{"formula": "Ta2C", "sg": "P-3m1", "case": "Sn migration by the vacancy mechanism, on Ta's site, paired with a vacancy of Ta", "xc": "DFT-r2SCAN", "remark": "this method missed its lab check", "extrinsic diffusion activation energy (fixed vacancy concentration) [eV]": 3.07}
{"formula": "RuTi", "sg": "Pm-3m", "case": "vacancy-mediated migration of silicon, on Ti's site, paired with a vacancy of Ti", "xc": "PBEsol on r²SCAN geometries", "remark": "the same calculation in r2SCAN missed its lab check; an upper bound", "extrinsic diffusion activation energy (fixed vacancy concentration) [eV]": 2.77}
{"formula": "NiAl", "sg": "Pm-3m", "case": "vacancy-mediated migration of beryllium, on Ni's site, paired with a vacancy of Ni", "xc": "PBEsol on r²SCAN geometries", "remark": "the same calculation in r2SCAN missed its lab check; an upper bound", "extrinsic diffusion activation energy (fixed vacancy concentration) [eV]": 2.41}
{"formula": "HfN", "sg": "Fm-3m", "case": "K migration by the vacancy mechanism, on Hf's site, paired with a vacancy of Hf", "xc": "DFT-r2SCAN", "remark": "this method missed its lab check", "extrinsic diffusion activation energy (fixed vacancy concentration) [eV]": 4.44}
{"formula": "RhAl", "sg": "Pm-3m", "case": "Ta migration by the vacancy mechanism, on Al's site, paired with a vacancy of Al", "xc": "DFT-r2SCAN", "remark": "this method missed its lab check; may not be converged with the cell's size", "extrinsic diffusion activation energy (fixed vacancy concentration) [eV]": 3.24}
{"formula": "NbSi2", "sg": "P6_222", "case": "vacancy-mediated migration of silver, on Nb's site, paired with a vacancy of Nb", "xc": "RPBE on r²SCAN geometries", "remark": "the same calculation in r2SCAN missed its lab check; an upper bound", "extrinsic diffusion activation energy (fixed vacancy concentration) [eV]": 4.39}